Calculations on Nb2Pt in I4/mcm with PBEsol yield a bulk modulus B0 of 228 GPa. Calculations on Pb4CdS5 in R-3m with PBEsol yield a bulk modulus B0 of 64 GPa. Calculations on ordered TaAs0.5P0.5 in R3m with MACE-MPA-0 (machine-learned potential) yield a bulk modulus B0 of 184 GPa. With PET-OMAD-S (machine-learned potential), we obtain for Ca4PBiBr2 in P2/m a bulk modulus B0 of 30 GPa. Calculations on Ca4TeSe3 in R-3m with PET-OMat-S+D3(BJ) (machine-learned potential) yield a bulk modulus B0 of 49 GPa. Calculations on ScBiSe in I4/mmm with PBEsol yield a bulk modulus B0 of 68 GPa. Calculations on K2BaMo2O8 in R-3m with MACE-MPA-0+D3(BJ) (machine-learned potential) yield a bulk modulus B0 of 35 GPa. With PBEsol, we obtain for Nb2Ru4Mo3 in P-3m1 a bulk modulus B0 of 253 GPa.